{"compound": "LiNaS2", "space_group": "P63/mmc, No. 194", "system": "+1.5% biaxial strain in the (0001) plane", "method": "DFT (PBEsol)", "out-of-plane strain ε⊥ for the (0001) orientation [%]": -0.735}
{"compound": "Pb2SiGe3", "space_group": "P3m1", "method": "DFT (PBEsol)", "average volume per atom [Å³ per atom]": 27.7}
{"compound": "MgO8Sc4Zn", "space_group": "F-43m, No. 216", "method": "rigid-ion Morse (force field)", "average volume per atom [Å³ per atom]": 11.9}
{"compound": "Ce3InO", "space_group": "Pm-3m, No. 221", "method": "DFT (PBEsol)", "B0 [GPa]": 83}
{"compound": "In2Ga3As5", "space_group": "I-4m2", "system": "+2.25% uniaxial strain along [110]", "observed": "Ga0.6In0.4As (alloy, F-43m): band gap = 0.9 eV (polycrystal, direct, n-type, extrapolated to 0 K, optical absorption)", "method": "revTPSS", "remark": "doubtful: so small a gap may close between the k-points", "computed Eg [eV]": 0.05}
{"compound": "Au3Co3Mn2", "space_group": "P-4m2, No. 115", "method": "DFT (PBEsol)", "electronic density of states near the Fermi level (within about 0.2 eV) [states/eV per atom]": 0.816, "spin polarisation in the vicinity of the Fermi level [%]": -47.76, "largest single-site spin moment (m_max) [Bohr magnetons]": 3.672}
{"compound": "Cu4In3AlO8", "space_group": "P2/m", "method": "DFT (PBEsol)", "conduction-band effective mass [mₑ]": 0.50}
{"compound": "Li2Mg", "space_group": "Cmcm, No. 63", "system": "on the lattice of Li2In", "method": "DFT (PBE)", "computed Eg [eV]": 0.00}